crystal, symmetry, case, functional, remark, result
monoclinic HfO₂, -, "Ti–Lu defect pair (TiHf–LuHf), ground-state configuration in each charge state", DD-r²SCAN, the supercell may bias an open shell's anisotropy; not checked against measurements, "lowest principal elastic dipole moment at charge +1 and EF = Ev (positive sign: defect expands the lattice) -1.8 eV; middle principal elastic dipole moment at charge +1, Fermi level at VBM (sign convention: positive expands the crystal) -0.2 eV; elastic dipole tensor, max. principal value (q = +1, EF at VBM, > 0 for expansion) 3.1 eV"
alpha-Al2O3, R-3c, "Hf on Al's site next to interstitial O, in its lowest form at each charge", DD-r²SCAN, the supercell may bias an open shell's anisotropy; not checked against measurements, "lowest principal elastic dipole moment at charge +2 and EF = Ev (positive sign: defect expands the lattice) 26.9 eV; middle principal elastic dipole moment at charge +2, Fermi level at VBM (sign convention: positive expands the crystal) 28.2 eV; elastic dipole tensor, max. principal value (q = +2, EF at VBM, > 0 for expansion) 46.8 eV"
ZrHfO₄, "Pc, No. 7", "H–Sc defect pair (Hᵢ–Sc_Hf), chemically ordered alloy, most stable configuration at every charge state", DFT-r2SCAN, the supercell may bias an open shell's anisotropy; not checked against measurements, "lowest principal elastic dipole moment at charge +1 and EF = Ev (positive sign: defect expands the lattice) -2.1 eV; middle principal elastic dipole moment at charge +1, Fermi level at VBM (sign convention: positive expands the crystal) 4.3 eV; elastic dipole tensor, max. principal value (q = +1, EF at VBM, > 0 for expansion) 6.1 eV"
4H-SiC, "P6₃mc, No. 186", "F–C defect pair (Fᵢ–Cᵢ), ground-state configuration in each charge state", DFT-r2SCAN, the spin is unsure; not checked against measurements, "lowest principal elastic dipole moment at charge -1 and EF = Ev (positive sign: defect expands the lattice) 17.2 eV; middle principal elastic dipole moment at charge -1, Fermi level at VBM (sign convention: positive expands the crystal) 23.6 eV; elastic dipole tensor, max. principal value (q = -1, EF at VBM, > 0 for expansion) 34.6 eV"